{"formula": "Ni at the Σ13 (510)[001] symmetric tilt grain boundary in bcc Mo", "case": "Mo substitutional site, 1.3 Å off the boundary plane, 1 solute/0.76 nm²", "xc": "DFT-r2SCAN", "remark": "this method missed its lab check", "segregation energy relative to a substitutional site in bulk Mo (negative = favorable segregation) [eV]": -1.22}